First-principles data

Q: What does vdW-DF2 give for Cl2 on an otherwise clean Ru(0001) surface (coverage 0.99 per nm², reacted: split into 2 × Cl (on Ru), 1 Cl-Cl bond opened)?
A: The shortest Cl(adsorbate)-Ru(surface) bond length is 2.59 Å.